compound	space group	case	method	remark	mass-weighted displacement ΔQ between charge states 0 and -1 [amu^½ Å]	peak atomic displacement for the 0/-1 charge-state pair [Å]
HfO2	Pca21	F on O's site, on the O site with 3 Hf neighbours at a mean 2.10 Å, net spin 1 μB at charge 0 and 0 μB at charge -1, in a metastable form at charge 0	HSE06	one charge is never the lowest (negative U)	5.54	0.45